Calculated properties

## olivine-type Mg2SiS4, Si self-interstitial, at the defect's most favorable μ limit
r2SCAN with HSE06 band edges results
formation energy in the +4 charge state with the Fermi level at the valence band maximum: -2.56 eV
formation energy in the +3 charge state with the Fermi level at the valence band maximum: -1.06 eV
formation energy in the +2 charge state with the Fermi level at the valence band maximum: -0.16 eV
formation energy in the +1 charge state with the Fermi level at the valence band maximum: 2.02 eV
formation energy in the 0 charge state with the Fermi level at the valence band maximum: 3.90 eV
formation energy in the -1 charge state with the Fermi level at the valence band maximum: 6.85 eV

## CuAlS2 in P-4m2, Ni on Cu's site, in the growth that favours it most
r2SCAN with HSE06 band edges results
formation energy in the +1 charge state with the Fermi level at the valence band maximum: -0.44 eV
formation energy in the 0 charge state with the Fermi level at the valence band maximum: 0.38 eV
formation energy in the -1 charge state with the Fermi level at the valence band maximum: 2.52 eV